Calculated properties

TaTiNbMo5 (I4mm)
functional: HSE06 hybrid DFT
density of states within about 0.2 eV of the Fermi energy: 0.567 states/eV per atom